First-principles data

## RbBa3TaO6 in R-3c
r2SCAN0 results
net spin moment: 0.00 μB per atom

## CsSi3P2 in C2/m
r2SCAN+rVV10 results
net spin moment: 0.00 μB per atom

## K2GaAlO4 in C2, monoclinic
r2SCAN meta-GGA results
net spin moment: 0.00 μB per atom

## Mg2Cd14TeS15 in P4/mmm
r2SCAN meta-GGA results
net spin moment: 0.00 μB per atom

## NaTlCu12Al16Th2O48 in Cmmm, orthorhombic
r2SCAN meta-GGA results
net spin moment: 0.00 μB per atom

## NiZnAs in Pnma, orthorhombic
r2SCAN meta-GGA results
net spin moment: 0.00 μB per atom

## Pb7CuTi15NbO40 in Cm
r2SCANh results
net spin moment: 0.00 μB per atom

## AgSnBr3 in R3c, rhombohedral
r2SCAN+rVV10 results
net spin moment: 0.00 μB per atom

## AcWN3 in R3c, rhombohedral
r2SCAN meta-GGA results
net spin moment: 0.00 μB per atom

## RbKNa2Bi2Si2O7(CO3)2 in P-1
r2SCAN+rVV10 results
net spin moment: 0.00 μB per atom

## AgGaAl2P2S2 in Pmc2_1, orthorhombic
r2SCAN meta-GGA results
net spin moment: 0.00 μB per atom

## BeGa7Al7PbAs16 in C2, monoclinic
HSE06 hybrid DFT results
net spin moment: 0.00 μB per atom

## Rb4Hf4SnO12 in P-3m1, trigonal
r2SCAN meta-GGA results
net spin moment: 0.00 μB per atom

## V3W13SnAs in I4mm, tetragonal
DFT (PBEsol) results
net spin moment: 0.00 μB per atom

## PbCd9Be10Te20 in I-4, tetragonal
r2SCAN+rVV10 results
net spin moment: 0.00 μB per atom

## Pr2Ti3O8Cl2 in Pbcn, orthorhombic
r2SCAN meta-GGA results
remark: 4f moments left out
net spin moment: 0.00 μB per atom

## PtSnTe in P213
r2SCAN meta-GGA results
net spin moment: 0.00 μB per atom

## Rb3Tl4I7 in R3, rhombohedral
r2SCAN meta-GGA results
net spin moment: 0.00 μB per atom

## LiLa2NiO6 in R-3
r2SCAN meta-GGA results
net spin moment: 0.10 μB per atom

## CaHfO3 in R3c
r2SCAN meta-GGA results
net spin moment: 0.00 μB per atom

## K2Ba9Sn3O4 in Cmmm, orthorhombic
r2SCAN+rVV10 results
net spin moment: 0.00 μB per atom

## GdFeO3-type BiRhO3
r2SCAN meta-GGA results
net spin moment: 0.00 μB per atom

## Cu2GaO4 in I4_1/amd, tetragonal
r2SCAN meta-GGA results
net spin moment: 0.43 μB per atom

## NaWN2 in P6_3/mmc, hexagonal
r2SCAN meta-GGA results
remark: the magnetic order is undecided
net spin moment: 0.00 μB per atom